First-principles data

According to r2SCAN on HSE06 geometries, substitutional Os on the Al site in alpha-aluminum oxide (R-3c) (net charge +1, spin quantum number 1, approx. C1 local symmetry) (remark: not fully relaxed) has a spin population summed over all Al atoms of 0.04 electrons, a spin population summed over all O atoms of 0.52 electrons and a spin population summed over all Os atoms of 1.44 electrons.